Simulation summary

Within LDA, the (10-10) surface plane of Au3Cu2Zn3 (space group #189) (18.1 Å film) is found to have a near-Fermi-level density of states (DOS, window half-width ≈ 0.2 eV) of 0.308 states/eV per atom. Within r2SCAN, the (001) surface plane of Rh2ZnIn5 (space group #84) (7.1 Å film) is found to have a near-Fermi-level density of states (DOS, window half-width ≈ 0.2 eV) of 0.478 states/eV per atom. Within PBEsol, Zr2FeIn (space group P4/mmm) is found to have a near-Fermi-level density of states (DOS, window half-width ≈ 0.2 eV) of 0.810 states/eV per atom, a spin polarization near EF of 25.57 %, a G_VRH of 15.25 GPa, a VRH Young's modulus of 43.78 GPa, a c11 of 167.8 GPa and a c12 of 56.15 GPa. The (11-20) surface of Sc2ZrN2 (space group R-3m) (6.4 Å film) was studied in r2SCAN, where its near-Fermi-level density of states (DOS, window half-width ≈ 0.2 eV) equals 0.614 states/eV per atom. The (010) surface of Ca2O2Cl3 (space group C2/m) (6.0 Å film) was studied in HSE06, where its near-Fermi-level density of states (DOS, window half-width ≈ 0.2 eV) equals 0.438 states/eV per atom. Within BEEF-vdW, the (100) surface plane of LaZnRhGe2 (space group #119) (8.3 Å film) is found to have a near-Fermi-level density of states (DOS, window half-width ≈ 0.2 eV) of 0.595 states/eV per atom. Within HSE06, the (0001) surface plane of Pt3Ag2 (space group #166) (11.7 Å film) is found to have a near-Fermi-level density of states (DOS, window half-width ≈ 0.2 eV) of 0.324 states/eV per atom. The (10-10) surface of Mg2Ga (space group P63/mmc) (10.8 Å film) was studied in HSE06 (remark: doubtful), where its near-Fermi-level density of states (DOS, window half-width ≈ 0.2 eV) equals 0.275 states/eV per atom. The (100) surface plane of CaRuIrSi2 (space group #119) (6.2 Å film) was studied in HSE12s, where its near-Fermi-level density of states (DOS, window half-width ≈ 0.2 eV) equals 0.399 states/eV per atom. Within r2SCAN, the (100) surface plane of Cu8Si (space group #139) (11.3 Å film) is found to have a near-Fermi-level density of states (DOS, window half-width ≈ 0.2 eV) of 0.333 states/eV per atom. Within MS-PBEl, the (110) surface plane of Ir3PtAl4 (space group #123) (6.2 Å film) is found to have a near-Fermi-level density of states (DOS, window half-width ≈ 0.2 eV) of 0.627 states/eV per atom. The (101) surface plane of MgHf2Ir3 (space group #123) (6.0 Å film) was studied in LDA, where its near-Fermi-level density of states (DOS, window half-width ≈ 0.2 eV) equals 0.622 states/eV per atom. Within TM, BaPdAg2 (space group #166) is found to have a near-Fermi-level density of states (DOS, window half-width ≈ 0.2 eV) of 0.427 states/eV per atom and a mean magnitude of the group velocity on the Fermi surface of 5.972 10⁵ m/s. Within HSE12s, the (11-20) surface plane of NiB4 (space group #166) (7.2 Å film) is found to have a near-Fermi-level density of states (DOS, window half-width ≈ 0.2 eV) of 0.116 states/eV per atom. Within LDA, the (001) surface plane of TiVGe (space group #129) (14.0 Å film) is found to have a near-Fermi-level density of states (DOS, window half-width ≈ 0.2 eV) of 1.357 states/eV per atom and a max. atomic spin moment ms of 0.000 Bohr magnetons. Within PBEsol, the (110) surface of Ca3IrSn3 (space group C2/m) (8.4 Å film) is found to have a near-Fermi-level density of states (DOS, window half-width ≈ 0.2 eV) of 0.420 states/eV per atom.